DFT results

[DD-r2SCAN] alpha-Al2O3, (Cl(O)–Zn(Al)) defect complex, minimum-energy configuration at every charge state (remark: not checked against measurements): ΔV_rel (q = +1, EF = EV) = 17.4 Å^3, relaxation volume in charge state +1 with the Fermi level at the conduction band minimum = 25.4 Å^3
[DFT-HSE06] wurtzite ZnO (space group P63mc), Na on Zn's site next to S on O's site, in its lowest form at each charge (remark: the pair may not be bound; not checked against measurements): ΔV_rel (q = -1, EF = EV) = 15.6 Å^3, relaxation volume in charge state -1 with the Fermi level at the conduction band minimum = 13.1 Å^3, dE_f/dε_∥ ((001) biaxial strain, tension positive, charge state -1, EF = E_VBM) = -179 meV/%, strain derivative of the defect formation energy under uniaxial tension along [100], charge state -1, Fermi level at the VBM = -50 meV/%
[DFT-r2SCAN] AuAl2 (space group Fm-3m), Br trapped at a vacancy of Au, Br next to 8 Al (remark: rough, from a coarse k-mesh): relaxation volume = 13.9 Å^3
[DD-r2SCAN] monoclinic HfO2 (space group P2_1/c), (C(O)–Ta(Hf)) defect complex, minimum-energy configuration at every charge state (remark: not checked against measurements): ΔV_rel (q = -1, EF = EV) = 3.6 Å^3, relaxation volume in charge state -1 with the Fermi level at the conduction band minimum = 2.4 Å^3, dE_f/dε_∥ ((001) biaxial strain, tension positive, charge state -1, EF = E_VBM) = -17 meV/%, strain derivative of the defect formation energy under uniaxial tension along [100], charge state -1, Fermi level at the VBM = -60 meV/%